{"compound": "CoFe3B4", "space_group": "Pm, No. 6", "system": "-1.2% biaxial strain parallel to (010)", "method": "MACE-MPA-0 (machine-learned potential)", "energy relative to the unstrained cell [meV/atom]": 2.312, "mean in-plane stress, positive in tension [GPa]": -4.059}